[r²SCAN] Ag2TlVF7 (space group Imma, No. 74): calculated k-mesh bandgap (can be wider than the actual bandgap, values under 0.1 eV given as 0) = 0.00 eV
[BLYP] ScAl3C3 (space group P63/mmc, No. 194), +2.25% biaxial strain in the (0001) plane (remark: without LO-TO splitting): top zone-centre optical mode = 775 cm-1
[revPBE] MnRu6Al (space group P4/mmm, No. 123), on the lattice of MnNi6Al: net magnetic moment μ = 0.10 μB/atom
[PBEsol+D3] hexagonal GeO2: calculated E_gap = 3.31 eV [experiment: band gap = 6.6 eV (hexagonal, quartz type)]
[PBE+U] NaCr3Fe2O8 (space group R-3m): largest local magnetic moment (spin contribution) = 4.190 μB
[PBEsol] TiCo (space group Pm-3m), +0.75% biaxial strain in the (001) plane (remark: doubtful): net magnetic moment μ = 0.37 μB/atom
[PET-OMAD-S (machine-learned potential)] SnGe5N8 (space group Pm, No. 6): GH = 39.89 GPa, Young's modulus E in the Hill approximation = 109.0 GPa
[PBE+D3(BJ)] VSnS3Se (space group P3m1, No. 156): heat of formation = -0.59 eV per atom
[rSCAN] TaNbN2 (space group P3m1, No. 156), -1% uniaxial strain along [11-20]: near-Fermi-level density of states (DOS, window half-width ≈ 0.4 eV) = 0.164 states/eV per atom, E_strained − E_unstrained = 1.825 meV per atom, σ (uniaxial, tension positive) = -5.365 GPa
[LDA] Bi2Se2Te, 2D form, +1.6% biaxial strain in its plane: conduction band minimum below the vacuum level = 5.20 eV
[LDA] Y2AlSi2 (space group Immm, No. 71), +1.5% biaxial strain in the (001) plane: near-Fermi-level density of states (DOS, window half-width ≈ 0.2 eV) = 0.496 states/eV per atom
[PBEsol] LiZnPO4 (space group I-4, No. 82), -1% uniaxial strain along [001]: calculated E_gap = 4.23 eV